First-principles data

tristrontium dibismuthide [P-3m1] by PBEsol+U => mean atomic volume 39.4 A^3/atom
Sc2SeTe [P63/mmc] by r2SCAN meta-GGA => mean atomic volume 23.1 A^3/atom
Sc3InB4 [Pmmm] by r2SCAN+SOC => mean atomic volume 12.9 A^3/atom
VInSbF6 [P3], +2% (0001) biaxial strain by rVV10 => mean atomic volume 16.5 A^3/atom